With GGA-PBEsol, we obtain for tetragonal La2MnO4 (lanthanum manganese oxide) [I4/mmm, No. 139] (remark: not the ground state) an elastic stiffness c13 of 100.4 GPa, an elastic stiffness c33 of 184.2 GPa, an elastic stiffness c44 of 49.34 GPa, a largest on-site spin moment of 3.054 μ_B, a νH of 0.297 and a longitudinal sound velocity vl (polycrystalline) of 5.542 km s⁻¹. Calculations on Li2ZrI6 [R-3] with rVV10 yield an elastic stiffness c13 of 8.21 GPa, an elastic stiffness c33 of 28.68 GPa, an elastic stiffness c44 of 7.14 GPa and a νH of 0.265. Calculations on tetragonal Ta-Nb-Sn compound TaNbSn [I4mm, No. 107] with GGA-PBEsol yield an elastic stiffness c13 of 114.2 GPa, an elastic stiffness c33 of 301.5 GPa, an elastic stiffness c44 of 95.78 GPa, a polarization-averaged intraband plasma energy of 4.135 eV, an intraband plasma energy for polarisation parallel to the basal plane of 3.931 eV and an ωp ∥ c of 4.516 eV.